Relaxed structures from a DFT study of Mn on Ga's site at the Ga core of the perfect 60° dislocation in GaAs (F-43m)

They can include metastable forms and reference structures, such as a clean host or a free molecule. Learned potentials proposed many of the starting structures, and made any amorphous part.

The defect in the dipole's cell (As288Ga287Mn, net moment 4 μB), relaxed in r2SCAN:
576
Lattice="18.9511 -19.7375 -0.8986 22.6495 19.7375 0.508 0 0 16.0337" pbc="T T T"
As 24.821 -0.435 -0.231
As 23.013 -3.714 0.006
Ga 18.332 -2.87 -0.002
Ga 25.317 -2.875 0.01
As 20.871 -7.002 0.148
Ga 23.176 -6.183 0.129
As 16.098 -3.753 0.085
As 20.647 -16.86 0.213
Ga 23.032 -16.037 0.215
As 23.201 -13.579 0.249
As 25.623 -10.28 0.235
Ga 20.949 -9.474 0.217
As 27.956 -6.923 0.201
Ga 16.274 -6.197 0.218
As 30.335 -3.437 0.188
Ga 16.125 -16.032 0.27
As 16.278 -13.579 0.331
Ga 25.559 -12.77 0.255
Ga 18.586 -12.736 0.265
As 18.627 -10.282 0.264
Ga 27.961 -9.444 0.273
Ga 30.296 -5.995 0.27
Ga 14.059 -9.479 0.397
As 14.013 -7.056 0.393
Ga 11.646 -3.017 0.414
As 11.138 -0.643 0.383
As 11.777 -10.289 0.52
Ga 32.873 -2.74 0.495
Ga 9.477 -6.369 0.623
As 7.163 -7.05 0.728
As 9.472 -3.987 0.747
As 40.426 -0.435 0.667
As 33.501 -0.319 0.742
Ga 35.913 0.446 0.696
As 36.462 2.868 0.842
Ga 5.171 -2.856 0.878
Ga 32.138 3.97 1.012
Ga 34.444 7.043 0.966
As 5.709 -0.441 1.074
Ga 8.135 0.332 1.068
Ga 1.198 0.445 1.05
As 8.825 2.743 1.138
As 29.902 3.11 1.149
As 32.13 6.358 1.065
As 11.317 6.002 1.249
Ga 27.562 7.076 1.243
Ga 29.814 10.281 1.167
Ga 11.358 3.451 1.265
Ga 13.651 6.925 1.325
As 13.659 9.446 1.273
As 27.522 9.496 1.26
Ga 16.002 10.272 1.348
Ga 25.331 13.591 1.342
Ga 25.445 3.742 1.414
As 18.405 6.154 1.407
As 25.313 6.188 1.354
Ga 20.711 6.984 1.403
As 20.67 9.445 1.376
Ga 22.973 10.283 1.352
As 23.027 12.74 1.382
As 16.063 12.761 1.354
Ga 18.423 13.558 1.398
As 25.503 16.043 1.422
As 14.445 -0.542 1.544
As 16.251 2.838 1.462
As 23.21 2.859 1.504
Ga 18.554 3.687 1.491
As 18.621 16.023 1.46
Ga 20.995 16.867 1.468
As 21.362 -0.443 1.747
Ga 16.673 0.391 1.668
Ga 23.618 0.419 1.73
As 28.273 -0.359 1.772
As 19.517 -3.719 2.018
Ga 21.794 -2.886 1.98
Ga 19.705 -6.179 2.145
As 26.602 -3.66 2.06
Ga 14.932 -2.928 2.07
Ga 28.945 -2.774 2.12
Ga 30.268 0.902 2.07
Ga 19.54 -16.019 2.225
Ga 22.047 -12.738 2.243
As 22.097 -10.273 2.238
Ga 24.427 -9.46 2.221
As 17.423 -7.015 2.226
As 24.388 -6.982 2.154
Ga 26.713 -6.143 2.182
As 17.202 -16.881 2.262
As 19.713 -13.562 2.265
Ga 15.185 -12.728 2.349
As 29.128 -10.32 2.294
Ga 17.491 -9.464 2.274
As 31.476 -6.887 2.306
As 15.201 -10.294 2.38
Ga 12.873 -6.263 2.413
As 12.748 -3.851 2.4
Ga 10.636 -9.52 2.546
Ga 33.853 -6.122 2.454
As 34.014 -3.636 2.506
As 10.615 -7.122 2.601
Ga 36.45 -2.86 2.571
As 36.97 -0.43 2.689
Ga 39.353 0.425 2.68
Ga 6.075 -6.208 2.755
Ga 8.461 -3.094 2.792
Ga 32.57 0.73 2.79
As 6.159 -3.777 2.857
Ga 35.464 3.79 2.865
As 35.541 6.212 2.948
As 2.27 -0.414 3.049
As 33.172 3.086 2.984
As 9.048 -0.728 3.094
Ga 4.651 0.43 3.08
As 5.212 2.853 3.113
Ga 7.658 3.617 3.139
Ga 30.996 7.116 3.092
Ga 28.761 3.904 3.17
As 7.767 6.108 3.163
As 28.717 6.312 3.23
Ga 10.144 6.888 3.234
As 30.962 9.517 3.151
As 12.67 2.706 3.307
As 24.112 9.457 3.349
Ga 12.492 10.319 3.258
Ga 26.393 10.307 3.28
As 26.425 12.743 3.33
Ga 13.146 0.236 3.426
As 26.597 2.914 3.424
Ga 14.987 3.64 3.422
As 14.88 6.125 3.353
As 21.882 6.16 3.412
Ga 17.207 6.968 3.397
Ga 24.16 7.008 3.362
As 17.182 9.445 3.36
Ga 19.509 10.265 3.38
As 19.572 12.731 3.399
Ga 21.9 13.567 3.396
Ga 24.432 16.892 3.442
As 19.765 2.858 3.519
Ga 22.039 3.703 3.493
As 22.097 16.025 3.463
As 17.897 -0.446 3.716
Ga 20.158 0.409 3.71
Ga 27.042 0.496 3.724
As 24.822 -0.435 3.777
As 23.014 -3.712 4.016
Ga 18.337 -2.883 4.001
Ga 25.319 -2.874 4.019
Ga 23.182 -6.179 4.144
As 16.099 -3.755 4.092
As 20.647 -16.859 4.222
Ga 23.03 -16.029 4.217
As 23.195 -13.564 4.247
As 25.614 -10.278 4.235
Ga 20.934 -9.457 4.23
As 20.874 -6.994 4.165
As 27.958 -6.922 4.212
Ga 16.274 -6.197 4.231
As 30.336 -3.436 4.196
Ga 16.126 -16.032 4.28
As 16.279 -13.579 4.34
Ga 25.559 -12.769 4.259
Ga 18.586 -12.739 4.279
As 18.626 -10.284 4.28
Ga 27.958 -9.443 4.276
Ga 30.298 -5.994 4.279
Ga 14.075 -9.48 4.399
As 14.015 -7.058 4.4
Ga 11.644 -3.015 4.423
As 11.137 -0.641 4.392
As 11.788 -10.288 4.525
Ga 32.874 -2.739 4.503
Ga 9.476 -6.368 4.631
As 7.162 -7.049 4.737
As 40.427 -0.434 4.675
As 33.502 -0.317 4.75
Ga 35.913 0.447 4.705
As 9.47 -3.986 4.756
Ga 5.171 -2.86 4.887
As 36.463 2.869 4.85
Ga 32.14 3.971 5.02
Ga 34.447 7.044 4.974
As 5.711 -0.447 5.085
Ga 8.137 0.329 5.077
Ga 1.199 0.445 5.059
As 8.828 2.74 5.148
As 32.133 6.359 5.073
As 29.903 3.112 5.157
Ga 29.812 10.282 5.176
Ga 11.361 3.45 5.274
As 11.321 6.001 5.258
Ga 13.654 6.924 5.334
Ga 27.562 7.076 5.251
As 13.665 9.446 5.282
As 27.52 9.496 5.269
Ga 25.445 3.743 5.422
As 18.406 6.154 5.415
As 25.313 6.189 5.363
Ga 20.711 6.983 5.411
As 20.669 9.445 5.385
Ga 16.006 10.273 5.356
Ga 22.973 10.283 5.36
As 23.027 12.739 5.391
As 16.064 12.761 5.362
Ga 18.424 13.559 5.406
Ga 25.331 13.59 5.351
As 25.503 16.041 5.432
As 16.252 2.838 5.468
As 23.21 2.86 5.512
Ga 18.555 3.687 5.498
As 18.621 16.023 5.469
Ga 20.995 16.867 5.476
As 14.445 -0.543 5.551
Ga 16.673 0.39 5.671
Ga 23.619 0.419 5.739
As 21.362 -0.442 5.755
As 28.274 -0.358 5.781
As 19.517 -3.718 6.027
Ga 21.794 -2.885 5.991
As 26.603 -3.659 6.069
Ga 14.933 -2.929 6.077
Ga 28.946 -2.773 6.128
Ga 30.269 0.903 6.077
Ga 19.541 -16.018 6.235
As 22.099 -10.27 6.226
Ga 24.43 -9.459 6.228
As 17.424 -7.015 6.237
As 24.389 -6.98 6.167
Ga 19.706 -6.176 6.168
Ga 26.715 -6.141 6.192
As 17.203 -16.88 6.272
As 19.714 -13.561 6.278
Ga 22.048 -12.736 6.252
As 29.131 -10.32 6.295
Ga 17.495 -9.462 6.298
As 31.477 -6.886 6.315
Ga 15.187 -12.728 6.36
As 15.205 -10.293 6.389
Ga 12.874 -6.264 6.42
As 12.748 -3.851 6.406
Ga 10.64 -9.52 6.549
Ga 33.853 -6.121 6.462
As 34.014 -3.636 6.515
As 10.615 -7.122 6.609
Ga 36.45 -2.86 6.579
As 36.97 -0.43 6.698
Ga 39.353 0.425 6.688
Ga 6.074 -6.208 6.765
Ga 8.461 -3.095 6.802
Ga 32.571 0.731 6.798
As 6.159 -3.778 6.868
Ga 35.465 3.791 6.874
As 33.173 3.086 6.993
As 35.543 6.213 6.956
As 9.047 -0.728 7.105
As 2.27 -0.413 7.058
Ga 4.651 0.432 7.085
As 5.21 2.856 7.115
Ga 7.658 3.618 7.145
Ga 30.997 7.117 7.1
Ga 28.762 3.905 7.178
As 7.767 6.108 7.168
As 28.718 6.313 7.238
Ga 10.144 6.888 7.24
As 30.964 9.518 7.157
As 12.67 2.705 7.317
Ga 12.494 10.319 7.263
Ga 26.392 10.307 7.289
As 26.425 12.743 7.339
Ga 13.149 0.236 7.435
As 26.598 2.915 7.432
Ga 14.989 3.638 7.43
As 14.88 6.124 7.362
As 21.882 6.161 7.421
Ga 17.207 6.967 7.405
Ga 24.161 7.008 7.37
As 17.181 9.445 7.37
As 24.112 9.458 7.357
Ga 19.509 10.265 7.389
As 19.571 12.731 7.408
Ga 21.9 13.567 7.404
As 19.766 2.86 7.528
Ga 22.04 3.705 7.5
As 22.097 16.025 7.471
Ga 24.432 16.892 7.451
As 17.895 -0.436 7.721
Ga 20.159 0.412 7.718
Ga 27.043 0.497 7.732
As 24.823 -0.433 7.786
As 23.014 -3.711 8.025
Ga 18.332 -2.867 8.003
Ga 25.319 -2.873 8.028
As 16.099 -3.754 8.098
As 20.647 -16.857 8.233
Ga 23.031 -16.031 8.221
As 23.199 -13.57 8.25
As 25.632 -10.278 8.232
Ga 20.959 -9.467 8.243
As 20.873 -6.996 8.181
As 27.959 -6.921 8.221
Ga 16.275 -6.197 8.244
Ga 23.179 -6.179 8.158
As 30.336 -3.435 8.204
Ga 16.127 -16.031 8.29
Ga 25.56 -12.768 8.264
Ga 18.59 -12.733 8.294
As 18.637 -10.279 8.299
Ga 27.967 -9.442 8.278
Ga 30.298 -5.993 8.287
As 16.282 -13.578 8.35
Ga 14.068 -9.479 8.403
As 14.014 -7.057 8.407
Ga 11.646 -3.017 8.432
As 11.139 -0.643 8.399
As 11.783 -10.288 8.531
Ga 32.874 -2.738 8.512
Ga 9.477 -6.369 8.64
As 7.163 -7.05 8.745
As 40.427 -0.434 8.684
Ga 35.914 0.447 8.713
As 9.472 -3.987 8.764
As 33.502 -0.318 8.758
Ga 5.17 -2.856 8.896
As 36.463 2.869 8.859
Ga 32.14 3.97 9.028
Ga 34.447 7.044 8.981
As 5.709 -0.441 9.094
Ga 8.135 0.332 9.086
Ga 1.198 0.447 9.068
As 32.132 6.359 9.081
As 8.825 2.743 9.157
As 29.903 3.112 9.165
Ga 29.815 10.281 9.183
Ga 11.359 3.451 9.282
As 11.318 6.002 9.267
Ga 13.652 6.924 9.342
Ga 27.563 7.077 9.259
As 13.659 9.446 9.291
As 27.522 9.497 9.277
Ga 25.447 3.744 9.43
As 18.405 6.154 9.424
As 25.314 6.19 9.371
Ga 20.711 6.983 9.42
As 20.669 9.445 9.394
Ga 16.002 10.272 9.365
Ga 22.973 10.283 9.369
As 23.027 12.74 9.399
As 16.063 12.761 9.371
Ga 18.423 13.559 9.415
Ga 25.331 13.591 9.359
As 25.503 16.043 9.44
As 16.252 2.838 9.478
As 23.211 2.863 9.521
Ga 18.555 3.688 9.507
As 18.621 16.023 9.477
Ga 20.995 16.867 9.485
As 14.446 -0.542 9.56
Ga 16.674 0.39 9.682
Ga 23.622 0.423 9.746
As 21.364 -0.435 9.763
As 28.274 -0.357 9.789
As 19.51 -3.69 10.024
Ga 21.797 -2.878 9.999
As 26.603 -3.659 10.076
Ga 14.935 -2.928 10.085
Ga 28.947 -2.773 10.136
Ga 30.269 0.903 10.086
Ga 19.541 -16.007 10.244
Ga 22.057 -12.712 10.246
As 22.121 -10.267 10.229
Ga 24.426 -9.473 10.213
As 17.429 -7.015 10.245
As 24.385 -6.986 10.176
Ga 19.705 -6.14 10.176
Ga 26.707 -6.144 10.199
As 17.204 -16.88 10.281
As 19.72 -13.55 10.292
As 29.12 -10.318 10.309
Ga 17.49 -9.469 10.319
As 31.475 -6.887 10.323
Ga 15.185 -12.726 10.369
As 15.194 -10.292 10.391
Ga 12.875 -6.265 10.43
As 12.751 -3.852 10.415
Ga 33.851 -6.122 10.471
As 34.013 -3.637 10.523
Ga 10.64 -9.52 10.558
As 10.616 -7.122 10.617
Ga 36.45 -2.861 10.588
As 36.97 -0.43 10.707
Ga 39.353 0.426 10.697
Ga 6.074 -6.207 10.773
Ga 8.462 -3.094 10.81
Ga 32.571 0.73 10.806
As 6.159 -3.777 10.875
Ga 35.464 3.79 10.883
As 33.172 3.086 11.001
As 35.541 6.212 10.964
As 9.048 -0.728 11.112
As 2.27 -0.412 11.066
Ga 4.65 0.439 11.095
As 5.207 2.864 11.127
Ga 30.998 7.117 11.108
Ga 7.655 3.623 11.154
Ga 28.764 3.906 11.187
As 7.762 6.113 11.179
As 28.718 6.313 11.246
Ga 10.139 6.89 11.249
As 30.964 9.517 11.166
As 12.669 2.706 11.325
Ga 12.487 10.318 11.274
Ga 26.393 10.307 11.297
As 26.425 12.743 11.347
Ga 13.148 0.237 11.444
As 26.599 2.916 11.441
Ga 14.987 3.639 11.439
As 14.879 6.125 11.371
As 21.882 6.161 11.429
Ga 17.206 6.968 11.414
Ga 24.161 7.008 11.379
As 17.18 9.445 11.378
As 24.112 9.458 11.366
Ga 19.508 10.265 11.398
As 19.571 12.731 11.416
Ga 21.899 13.567 11.413
As 19.765 2.86 11.537
Ga 22.04 3.704 11.51
As 22.097 16.025 11.48
Ga 24.432 16.893 11.459
As 17.896 -0.438 11.734
Ga 20.159 0.412 11.727
Ga 27.046 0.5 11.741
As 24.824 -0.428 11.794
As 23.021 -3.698 12.031
Ga 18.336 -2.872 12.019
Ga 25.325 -2.866 12.036
As 16.1 -3.753 12.108
As 20.648 -16.854 12.239
Ga 23.028 -16.014 12.233
As 20.855 -6.952 12.167
As 27.954 -6.924 12.228
Ga 16.278 -6.197 12.247
Ga 23.16 -6.17 12.157
As 30.334 -3.437 12.213
Ga 16.119 -16.038 12.298
As 23.188 -13.551 12.264
Ga 25.551 -12.762 12.276
Ga 18.568 -12.723 12.3
As 18.607 -10.288 12.315
As 25.602 -10.273 12.251
Mn 20.941 -9.439 12.251
Ga 27.945 -9.446 12.293
Ga 30.293 -5.996 12.296
As 16.27 -13.59 12.359
Ga 14.071 -9.481 12.414
As 14.016 -7.058 12.416
Ga 11.647 -3.017 12.439
As 11.139 -0.643 12.408
As 11.783 -10.288 12.54
Ga 32.872 -2.74 12.52
Ga 9.477 -6.369 12.648
As 40.427 -0.433 12.692
Ga 35.91 0.444 12.722
As 7.163 -7.049 12.753
As 9.472 -3.987 12.772
As 33.499 -0.32 12.766
Ga 5.171 -2.856 12.904
As 36.458 2.864 12.867
Ga 32.139 3.97 13.037
Ga 34.446 7.044 12.99
As 5.71 -0.441 13.1
Ga 8.136 0.333 13.094
Ga 1.198 0.449 13.075
As 32.131 6.358 13.09
As 8.824 2.744 13.164
As 29.903 3.11 13.174
Ga 29.814 10.281 13.192
Ga 11.357 3.452 13.29
As 11.316 6.003 13.274
Ga 27.562 7.076 13.268
As 13.659 9.446 13.299
As 27.522 9.497 13.285
Ga 25.446 3.743 13.44
As 18.405 6.154 13.432
As 25.313 6.189 13.38
Ga 13.65 6.924 13.351
Ga 20.71 6.983 13.429
As 20.669 9.445 13.402
Ga 16.001 10.272 13.373
Ga 22.973 10.283 13.377
As 23.027 12.74 13.407
As 16.063 12.761 13.38
Ga 18.422 13.559 13.423
Ga 25.331 13.591 13.367
As 25.503 16.043 13.448
As 16.251 2.838 13.487
As 23.21 2.861 13.53
Ga 18.554 3.688 13.516
As 18.621 16.023 13.485
Ga 20.995 16.868 13.493
As 14.445 -0.542 13.569
Ga 16.673 0.391 13.692
As 21.363 -0.438 13.772
As 28.273 -0.359 13.798
Ga 23.62 0.421 13.756
Ga 21.795 -2.883 14.005
As 19.511 -3.699 14.052
As 26.601 -3.661 14.085
Ga 14.935 -2.928 14.094
Ga 28.945 -2.775 14.145
Ga 30.268 0.902 14.095
As 24.379 -6.99 14.175
Ga 19.706 -6.158 14.161
Ga 26.703 -6.147 14.206
As 17.203 -16.882 14.288
Ga 19.54 -16.012 14.251
As 19.717 -13.558 14.289
Ga 22.057 -12.729 14.29
As 22.107 -10.29 14.275
As 29.12 -10.319 14.316
Ga 17.466 -9.473 14.294
Ga 24.414 -9.477 14.262
As 17.426 -7.017 14.253
As 31.474 -6.887 14.331
Ga 15.18 -12.728 14.375
As 15.179 -10.294 14.416
Ga 12.875 -6.265 14.437
As 12.75 -3.852 14.423
Ga 33.851 -6.122 14.479
As 34.013 -3.637 14.531
Ga 10.64 -9.521 14.568
As 10.616 -7.123 14.625
Ga 36.449 -2.861 14.596
As 36.969 -0.431 14.715
Ga 39.352 0.424 14.706
Ga 6.075 -6.207 14.781
Ga 8.462 -3.094 14.818
Ga 32.569 0.729 14.815
As 6.16 -3.777 14.883
Ga 35.462 3.789 14.891
As 33.17 3.085 15.01
As 35.537 6.21 14.974
As 9.048 -0.727 15.12
As 2.27 -0.412 15.073
Ga 4.65 0.438 15.101
As 5.207 2.863 15.133
Ga 30.997 7.116 15.117
Ga 7.654 3.623 15.163
Ga 28.761 3.904 15.196
As 7.761 6.112 15.186
As 30.964 9.517 15.174
As 12.668 2.706 15.333
As 28.717 6.312 15.255
Ga 10.139 6.89 15.258
Ga 12.486 10.318 15.282
Ga 26.393 10.307 15.305
As 26.597 2.913 15.45
Ga 14.987 3.639 15.448
As 14.879 6.125 15.379
As 21.882 6.161 15.438
Ga 17.206 6.968 15.423
Ga 24.16 7.008 15.388
As 17.18 9.445 15.386
As 24.112 9.458 15.374
Ga 19.508 10.265 15.406
As 19.571 12.731 15.424
As 26.426 12.743 15.355
Ga 21.9 13.567 15.421
Ga 13.147 0.237 15.452
As 19.765 2.859 15.545
Ga 22.039 3.704 15.518
As 22.097 16.025 15.488
Ga 24.432 16.893 15.467
As 17.895 -0.437 15.745
Ga 20.158 0.411 15.736
Ga 27.042 0.496 15.75
